Within DFT-r2SCAN, O vacancy with added N near the amorphous Al2O3/amorphous InGaZnO4 interface (0.2 angstroms inside the InGaZnO4 (amorphous) from interface 1) (remark: one site in one model; a lower structure may be missing; not checked against measurements) is found to have a binding energy with respect to atomic N (positive = exothermic binding) at EF = EC of amorphous InGaZnO4 of 3.48 eV.
an O vacancy with added N near the interface of amorphous HfO2 on amorphous InGa3Zn2O8 (0.1 Å into the amorphous HfO2 from interface 2) was studied in HISS (remark: one site in one model; not checked against measurements), where its binding energy of N relative to a free N atom (positive if bound), charge state 0 before and after binding equals 3.77 eV.